Simulation summary

r²SCAN predicts that TiNbMo$_3$Al$_3$ in Pmm2 has an electronic DOS in a window of about ±0.2 eV centered on the Fermi energy of 0.625 states/eV per atom.

BLYP predicts that MoRu3 in Pmm2 has an electronic DOS in a window of about ±0.2 eV centered on the Fermi energy of 0.932 states/eV per atom and a mean Fermi speed of 4.567 10⁵ m/s.

rev-vdW-DF2 gives NbPtS2Se2 in Pm an electronic DOS in a window of about ±0.2 eV centered on the Fermi energy of 0.521 states/eV per atom.

vdW-DF-cx predicts that SrCuSb in P6$_3$/mmc (with the lattice vectors of CaCuSb) has an electronic DOS in a window of about ±0.2 eV centered on the Fermi energy of 0.045 states/eV per atom.

rVV10 predicts that TiNbSe$_2$Te$_2$ in P3m1 (with the lattice vectors of HfNbSe$_2$Te$_2$) has an electronic DOS in a window of about ±0.2 eV centered on the Fermi energy of 0.683 states/eV per atom.

revTPSS predicts that SrHgAs in P$\bar{6}$m2 has an electronic DOS in a window of about ±0.2 eV centered on the Fermi energy of 0.656 states/eV per atom and a mean Fermi speed of 4.886 10⁵ m/s.

LDA gives trigonal barium disilicide in P$\bar{3}$m1 an electronic DOS in a window of about ±0.2 eV centered on the Fermi energy of 0.360 states/eV per atom and a mean Fermi speed of 6.002 10⁵ m/s.

TM predicts that W3Mo2Ru3 in Pm (at 10 GPa) has an electronic DOS in a window of about ±0.2 eV centered on the Fermi energy of 0.964 states/eV per atom.

HSE06 gives YRu3B2 in P6/mmm an electronic DOS in a window of about ±0.2 eV centered on the Fermi energy of 0.517 states/eV per atom.

HISS gives Au7Al in P-1 an electronic DOS in a window of about ±0.2 eV centered on the Fermi energy of 0.227 states/eV per atom.

revTPSS predicts that Cu$_2$GeSb$_2$ in I$\bar{4}$2d has an electronic DOS in a window of about ±0.2 eV centered on the Fermi energy of 0.133 states/eV per atom.

PBEsol predicts that Ba$_2$PtPdPb$_4$ in Amm2 has an electronic DOS in a window of about ±0.2 eV centered on the Fermi energy of 0.388 states/eV per atom.

r2SCAN+rVV10 predicts that ZrTiPd$_2$Si$_4$ in Pm (+0.75% (001) biaxial strain) has an electronic DOS in a window of about ±0.2 eV centered on the Fermi energy of 0.377 states/eV per atom.

PBEsol predicts that FePt$_2$Ni in P4/mmm (shear strain of +2.25% between the [110] and [001] directions) has an electronic DOS in a window of about ±0.2 eV centered on the Fermi energy of 0.886 states/eV per atom, a mean Fermi speed of 3.255 10⁵ m/s, a DOS spin polarization near E$_F$ of -54.08 %, a max. atomic spin moment m$_s$ of 3.167 Bohr magnetons, an energy difference ΔE with respect to the unstrained lattice of 2.792 meV/atom and a shear stress of 2.977 GPa.

PBEsol gives Al$_6$Te$_2$S in C2/m an electronic DOS in a window of about ±0.2 eV centered on the Fermi energy of 0.375 states/eV per atom.

LAK predicts that HfNb$_3$Si$_2$Ge$_2$ in Pm (shear strain of +1.2% between the [001] and [010] directions) has an electronic DOS in a window of about ±0.2 eV centered on the Fermi energy of 0.503 states/eV per atom.